Computed values

Task: estimate the PET-OMat-S+D3(BJ) (machine-learned potential) result for CTe2 (Pnma).
Answer: ΔEf 1.18 eV per atom

Task: estimate the PET-OMat-S+D3(BJ) (machine-learned potential) result for ordered InP0.75As0.25 (R3m).
Answer: ΔEf -0.18 eV per atom

Q: What does r²SCAN+rVV10 give for Mo3WO12 (Cm)?
A: The ΔEf is -2.15 eV per atom.

Q: What does SCAN give for La2Hf2SiO9 (C2/m) (remark: doubtful: it includes the strain energy of another functional's geometry)?
A: The ΔEf is -3.76 eV per atom.

Q: What does DFT (r2SCAN) give for Si2CP4 (Aea2)?
A: The ΔEf is 0.29 eV per atom.

Task: estimate the TPSS result for YNbCN (P-6m2) (remark: doubtful: it includes the strain energy of another functional's geometry).
Answer: ΔEf -1.00 eV per atom

Task: estimate the HSE06+D3(BJ) result for WSnS4 (Cm) (remark: doubtful: it includes the strain energy of another functional's geometry).
Answer: ΔEf -0.38 eV per atom

Q: What does SevenNet-l3i5 (machine-learned potential) give for TiWMn4 (F-43m)?
A: The ΔEf is -0.18 eV per atom.

Task: estimate the DFT (r2SCAN) result for Ag2Cu5 (I4/mmm).
Answer: ΔEf 0.06 eV per atom

Q: What does r²SCAN+rVV10 give for HfMo2Se4Te2 (Cm)?
A: The ΔEf is -0.71 eV per atom.

Task: estimate the RPA@r²SCAN result for Nb2TaAl (P4/mmm).
Answer: ΔEf -0.18 eV per atom

Task: estimate the SevenNet-l3i5 (machine-learned potential) result for HfTa2C (Cmmm) (Cmmm order with 44% unlike pairs).
Answer: ΔEf -0.27 eV per atom

Q: What does TM give for ordered GeSe0.25Te0.75 (Pmc2_1) (remark: doubtful: it includes the strain energy of another functional's geometry)?
A: The ΔEf is -0.09 eV per atom.

Task: estimate the LAK result for Cu2SrSnSe4 (I-42m) (remark: doubtful: it includes the strain energy of another functional's geometry).
Answer: ΔEf -0.77 eV per atom

Q: What does rVV10 give for Co3NiSe4S4 (C2/m)?
A: The ΔEf is -0.36 eV per atom.

Task: estimate the WC result for AgInSe2 (R-3m) (remark: doubtful: it includes the strain energy of another functional's geometry).
Answer: ΔEf -0.34 eV per atom
When AgInSe2 (I-42d) is measured, the formation enthalpy is -241.8 kJ/mol.